Computed values

Compound, Symmetry, Functional, Remark, net magnetization [μ_B/atom]
Sn2SeS, "Pmc2_1, orthorhombic", r²SCAN+rVV10, -, 0.00
K2HfBr6, "Fm-3m, cubic", r²SCAN+rVV10, -, 0.00
CdZn2Te2Se, "Cc, monoclinic", HSE06+D3, -, 0.00
Dy3Se4, "I-43d, cubic", r2SCAN meta-GGA, 4f moments left out, 0.00
CsTl3Bi2, "C2/m, monoclinic", r²SCAN+rVV10, -, 0.00
LaYPd4, "Cmcm, orthorhombic", r2SCAN meta-GGA, -, 0.00
Zr7Mo16SiO64, C2/m, rev-vdW-DF2, -, 0.00
Ba4OF6, "P4_2/nmc, tetragonal", PBE0, -, 0.00
Fe11Si5, "Pm-3m, cubic", r2SCAN meta-GGA, the magnetic order is undecided, 0.99
La3BiO, "Pm-3m, cubic", r²SCAN+rVV10, -, 0.00
Nb2BN, "Cmcm, orthorhombic", r2SCAN meta-GGA, -, 0.00
Hf2NbIn, "Cmcm, orthorhombic", r2SCAN meta-GGA, -, 0.00
Sr2MgH6, "P-3m1, trigonal", r2SCAN meta-GGA, -, 0.00
CaTi7Co16Ge8, "Fm-3m, cubic", r2SCAN meta-GGA, -, 0.44
Nd4Au5Zn3, "Pm, monoclinic", r2SCAN meta-GGA, 4f moments left out, 0.00
TiGe, "Pnma, orthorhombic", r²SCAN+rVV10, -, 0.00